Simulation summary

| crystal | symmetry | case | theory | remark | conduction-band effective mass [m₀] |
|---|---|---|---|---|---|
| CdMg3S3Se3Zn2 | P31m | under uniaxial strain of +1.2% in the [0001] direction | PBEsol | - | 0.15 |
| MgPbS2 | R3m | - | rev-vdW-DF2 | - | 0.55 |
| LaNbO4 | Pmn2_1 | - | PBE+rVV10L | doubtful | 3.85 |
| AlGaIn2S6 | R3 | R3 configuration, 88% heteroatomic pairs | LDA | - | 0.10 |
| BrCd4PTe2 | Pmm2 | under uniaxial strain of +1.6% in the [100] direction | PBE | - | 0.07 |
| rutile HfO2 | P42/mnm | +1.6% biaxial strain in the (001) plane | rSCAN | - | 0.74 |
| BCu2GaS4 | I-4 | - | PBEsol | - | 0.27 |
| HfO4Sn | Cmmm | +2% strain along [010], no Poisson relaxation | PBEsol | - | 0.32 |
| ordered Hf0.5Zr0.5O2 | P2_1/c | - | LDA | doubtful | 0.74 |
| AlIn6P7 | I-4m2 | +4.5% (001) biaxial strain | LDA | - | 0.06 |
| ordered Sc0.5Al0.5N | R-3m | - | TPSS | - | 0.36 |
| ordered Cd0.5Zn0.5Se | P3m1 | - | PW91 | - | 0.08 |
| HfO6Sr2Ti | Pmm2 | +1.5% (001) biaxial strain | SCAN | - | 1.16 |
| c-O2Zr | - | - | r2SCAN+rVV10 | - | 0.84 |
| Se3W | P4/ncc | biaxially strained by -3% in the (001) plane, cell otherwise fixed | GFN1-xTB (tight binding) | doubtful: it relaxed to a cell whose proportions differ from the given one's by over 8% | 0.62 |
| NbO5Ta | P2/m | -0.5% (100) biaxial strain | r2SCAN | doubtful | 0.73 |
| ordered Sn0.5Si0.5O2 | I-4 | using the GeSiO4 cell parameters | PBEsol | - | 0.53 |
| AlIn5P6 | P-4m2 | pressure: 3 GPa | SCAN | - | 0.13 |
| O3ScY | R3c | under uniaxial strain of -0.75% in the [0001] direction | mBJ | doubtful | 2.34 |
| ordered Ga0.5In1.5O3 | Pm | under uniaxial strain of +3% in the [100] direction | PBEsol | - | 0.15 |
| O6PPbSb | P312 | using the SbPbAsO6 cell parameters | optB86b-vdW | - | 0.37 |
| AgAu2La3O6 | C2/m | - | PBEsol | doubtful | 0.53 |
| Zn2HfSnO6 | R3 | +4.5% shear strain between [0001] and [11-20] | AM05 | - | 0.28 |
| PbSO3 | P21/m | +2.25% biaxial strain in the (010) plane | PBEsol | - | 0.62 |